Calculated properties

Q: What does PBEsol give for Ga<sub>5</sub>AlSb<sub>5</sub>As in P3m1?
A: The G<sub>H</sub> is 31.18 GPa, the modulus of elasticity (Hill average) is 78.35 GPa, the elastic stiffness coefficient c<sub>11</sub> is 99.99 GPa, the elastic stiffness coefficient c<sub>12</sub> is 36.92 GPa, the elastic stiffness coefficient c<sub>13</sub> is 23.73 GPa and the elastic stiffness coefficient c<sub>33</sub> is 114.2 GPa.

Q: What does SevenNet-0 (machine-learned potential) give for K<sub>2</sub>PdS<sub>2</sub> in Cmc2<sub>1</sub>?
A: The G<sub>H</sub> is 11.95 GPa, the modulus of elasticity (Hill average) is 31.99 GPa, the Poisson's ratio (Voigt–Reuss–Hill average) is 0.338, the speed of sound (longitudinal, polycrystalline) is 3.879 km s⁻¹, the shear sound speed (polycrystalline) is 1.918 km s⁻¹ and the Debye temperature (elastic) is 218.0 K.